First-principles data

| formula | case | method | remark | result |
|---|---|---|---|---|
| distorted, bare (100) slab of cubic TaN | Si atom (bonded to H and 3 N, and to N of the surface) of intact adsorbed SiH(NMe2)3, surface coverage 0.65 nm⁻² | r2SCAN+rVV10 | the thin slab distorts; the surface is metastable, as it has a lower form | d_Si-H 1.56 Å; min. Si-N bond distance 1.76 Å; max. Si-N bond distance 1.98 Å; interatomic distance of the Si-N bond (adsorbate to substrate) 1.79 Å; Δz above the uppermost heavy atom of the adsorbate-free surface 1.9 Å |
| clean hexagonal La2O3(0001) | Si atom (in Cl2HSi; bonded to H and 2 Cl, and to O of the surface) of reacted SiHCl3 (split into Cl2HSi (on La and O) and Cl (on La)), surface coverage 0.83 nm⁻² | r2SCAN+rVV10 | other products may be lower | d_Si-H 1.46 Å; min. Si-Cl bond distance 2.06 Å; max. Si-Cl bond distance 2.08 Å; interatomic distance of the Si-O bond (adsorbate to substrate) 1.60 Å; Δz above the uppermost heavy atom of the adsorbate-free surface 2.2 Å |
| dried non-crystalline SiO2 with strained, surface-exposed Si and free OH at an areal density of 1.4 nm⁻² | surface Si atom (bonded to H and 3 O; 1.4 Å below the adsorbate-free surface's top heavy atom) beside reacted SiH3(NMe2) (split into C2H8NSi (on O) and H (on Si)), surface coverage 0.69 nm⁻² | r2SCAN+rVV10 | one small patch, and a learned potential made the glass; the surface is metastable, as it has a lower form; other products may be lower | d_Si-H 1.47 Å; min. Si-O bond distance 1.62 Å; max. Si-O bond distance 1.64 Å |